At the rSCAN level, ordered ScAl<sub>0.5</sub>Ga<sub>0.5</sub>O<sub>3</sub> in R3 (remark: doubtful: it includes the strain energy of another functional's geometry) shows an energy of mixing from ScGaO3 and ScAlO3 in the R32 structure of -2.199 meV/atom.